DFT results

| compound | system | theory | remark | result |
|---|---|---|---|---|
| Ir(111) (clean surface) | Ge atom (bonded to 4 Cl, and to Ir of the surface) of intact adsorbed GeCl4, at a coverage of 0.98/nm² | RPBE ΔSCF on r2SCAN+rVV10 geometries | not checked against measurements; partly dissociated, with a bond stretched by over 18%; a 3p hole stands in for the 3d one; at best metastable, as a reacted form is lower | XPS chemical shift of Ge 3d5/2 vs. Ge bonded to 4 Cl in GeCl$_{4}$(g) (adsorbate-free surface work function added) -3.64 eV |
| Cu(111) (clean surface) | Ge atom (bonded to 2 Cl, and to 3 Cu of the surface) of intact adsorbed GeCl2, at a coverage of 1.14/nm² | PBEsol ΔSCF on r2SCAN+rVV10 geometries | not checked against measurements; a 3p hole stands in for the 3d one; at best metastable, as a reacted form is lower | XPS chemical shift of Ge 3d5/2 vs. Ge bonded to 2 Cl in GeCl$_{2}$(g) (adsorbate-free surface work function added) -3.70 eV |
| pristine TiN(100) | Ge atom (bonded to 4 Cl) of intact adsorbed GeCl4, at a coverage of 0.86/nm² | RPBE ΔSCF on r2SCAN+rVV10 geometries | not checked against measurements; partly dissociated, with a bond stretched by over 18%; a 3p hole stands in for the 3d one | XPS chemical shift of Ge 3d5/2 vs. Ge bonded to 4 Cl in GeCl$_{4}$(g) (adsorbate-free surface work function added) -5.82 eV |
| bare GaN(10-10) | Ge atom (in GeH3; bonded to 3 H, and to N of the surface) of reacted GeH4 (split into GeH3 (on N) and H (on Ga)), coverage 1.01 per nm² | HSE06 ΔSCF on r2SCAN+rVV10 geometries | not checked against measurements; a 3p hole stands in for the 3d one; other products may be lower | ΔE$_{B}$(Ge 3d5/2) relative to Ge bound to 4 H in GeH$_{4}$(g) -0.78 eV |